Calculated properties

Al3Ga2P3Se3 (Pmm2) by GGA-PBEsol => hole mass (harmonic mean over directions) 0.687 m_e, shear modulus (Hill average) 31.30 GPa, Young's modulus (Hill average) 79.26 GPa, highest zone-centre vibration of the computed cell 446.3 cm⁻¹, energy of mixing from Ga5P3Se3 and Al5P3Se3 in the Pmm2 structure -7.160 meV/atom, Poisson's ratio (Hill average) 0.266
Ba2HfPdO6 (Fm-3m) by LDA (remark: doubtful) => hole mass (harmonic mean over directions) 2.369 m_e
KNaCaSn (F-43m) by TASK => hole mass (harmonic mean over directions) 0.518 m_e
AsSI (P21/m) by r²SCAN+D4 => hole mass (harmonic mean over directions) 0.668 m_e
BaTiN2 (P4/nmm) by PBEsol+SOC (remark: doubtful) => hole mass (harmonic mean over directions) 0.873 m_e
Na2TlPBr6 (R-3) by r²SCAN => hole mass (harmonic mean over directions) 0.423 m_e
BaPbLu4O8 (Amm2) by r²SCAN => hole mass (harmonic mean over directions) 2.098 m_e, highest zone-centre vibration of the computed cell 581.9 cm⁻¹
TlRbHgTe (F-43m) by TASK => hole mass (harmonic mean over directions) 1.513 m_e, median energy of the optical transitions 3.812 eV
La2Br4ICl (Amm2) by GGA-PBEsol (remark: doubtful) => hole mass (harmonic mean over directions) 0.909 m_e
BeHgS2 (I-42d) by GGA-PBEsol => hole mass (harmonic mean over directions) 0.473 m_e, shear modulus (Hill average) 34.20 GPa, Young's modulus (Hill average) 89.39 GPa, elastic constant C11 113.2 GPa, elastic constant C12 65.50 GPa
MgCd2STe2 (P3m1) by r²SCAN => hole mass (harmonic mean over directions) 0.295 m_e, shear modulus (Hill average) 15.26 GPa, Young's modulus (Hill average) 40.97 GPa, elastic constant C11 67.45 GPa, elastic constant C12 32.15 GPa
CsNaAg2Te2 (P-3m1) by GGA-PBEsol => hole mass (harmonic mean over directions) 0.150 m_e, shear modulus (Hill average) 14.95 GPa, Young's modulus (Hill average) 38.26 GPa, elastic constant C11 72.50 GPa, elastic constant C12 26.43 GPa
K2Na2SiO4 (C2/m) by LDA (remark: doubtful) => hole mass (harmonic mean over directions) 0.837 m_e
Na2Be2PAs (P-6m2) by GGA-PBEsol => hole mass (harmonic mean over directions) 0.352 m_e, shear modulus (Hill average) 37.59 GPa, Young's modulus (Hill average) 90.10 GPa, elastic constant C11 167.8 GPa, elastic constant C12 38.60 GPa
K3MgCuBiO6 (C2) by r²SCAN+rVV10 (remark: doubtful) => hole mass (harmonic mean over directions) 6.081 m_e
ZrPt2SSe5 (Cm) by rVV10 => hole mass (harmonic mean over directions) 0.494 m_e
Cu4Hg2SiGeS8 (Pm) by HISS => hole mass (harmonic mean over directions) 0.571 m_e, energy of mixing from Cu2HgSiS4 and Cu2HgGeS4 in the Pmn21 structure 0.640 meV/atom
AgInCl3Br (P1) by r²SCAN (remark: doubtful) => hole mass (harmonic mean over directions) 1.839 m_e
BaSe3 (Aea2) by GGA-PBEsol => hole mass (harmonic mean over directions) 0.500 m_e, highest zone-centre vibration of the computed cell 252.7 cm⁻¹
KNa2As (Pmmn) by r²SCAN (remark: doubtful) => hole mass (harmonic mean over directions) 0.330 m_e
YRhH6 (R-3m) by r²SCAN => hole mass (harmonic mean over directions) 0.265 m_e, shear modulus (Hill average) 48.39 GPa, Young's modulus (Hill average) 121.2 GPa, elastic constant C11 166.2 GPa, elastic constant C12 43.94 GPa
Ca4O3F2 (C2/m) by PBEsol+D3 (remark: doubtful) => hole mass (harmonic mean over directions) 1.583 m_e
MgY2SiO6 (R-3) by r²SCAN (remark: doubtful) => hole mass (harmonic mean over directions) 1.970 m_e
Li4CaSb2 (R-3m) by r²SCAN+rVV10 => hole mass (harmonic mean over directions) 0.294 m_e
CaMg2ZnBi2N6 (P1) by vdW-DF3-opt1 (remark: doubtful: the gap is so narrow that the bands may be inverted) => hole mass (harmonic mean over directions) 0.962 m_e
Al6P3AsSb2 (P3m1) by revTPSS => hole mass (harmonic mean over directions) 0.299 m_e
K2CdTiO4 (I-4) by GGA-PBEsol (remark: doubtful) => hole mass (harmonic mean over directions) 5.837 m_e
BiVO4 (C2/m) by r²SCAN => hole mass (harmonic mean over directions) 2.024 m_e
Li2BeSiTe4 (I-4) by GGA-PBEsol => hole mass (harmonic mean over directions) 0.351 m_e, shear modulus (Hill average) 13.98 GPa, Young's modulus (Hill average) 36.73 GPa, elastic constant C11 48.81 GPa, elastic constant C12 20.47 GPa
HgHfO3 (R-3c) by HSE => hole mass (harmonic mean over directions) 3.123 m_e, highest zone-centre vibration of the computed cell 764.4 cm⁻¹
CsRbK2Au2Bi2 (Pm) by GGA-PBEsol (remark: doubtful) => hole mass (harmonic mean over directions) 1.411 m_e
BaLaNaS3 (Cmcm) by BLYP => hole mass (harmonic mean over directions) 1.151 m_e